Computed values

Within BEEF-vdW, Bi₄SSeTe₄ [Pm, No. 6] is found to have an average volume per atom of 34.9 Å³ per atom.